According to r²SCAN, LaYFe4 (space group F-43m) has a total magnetic moment per atom of 1.34 μ_B/atom.
According to r2SCAN+U, VH₂P₃O₁₀ (space group P2₁/c, no. 14) (remark: the magnetic order is undecided) has a total magnetic moment per atom of 0.12 μ_B/atom.